PBEsol gives Si: silicon with 1 B and 1 Si added, structure 230bba an energy relative to the starting structure of -0.39 eV.